When V substituting for Hf in Hf4SiP (space group P4/mcc) (1 in 16) is calculated with PET-OMat-S (machine-learned potential), the substitution energy E<sub>sub</sub> is 0.95 eV.